First-principles data

O vacancy with 2 added H atoms near the amorphous HfO2/amorphous In2O3 interface (0.6 Å into the a-In2O3 from interface 1) was studied in TASK (remark: one site in one model; a metastable level in HSE06; the glass itself may hold the carrier; the passivant doesn't stay bonded at the defect; the same calculation in HSE06 missed its lab check), where its +3/+2 trap level above the valence band edge of amorphous In2O3 equals 0.51 eV.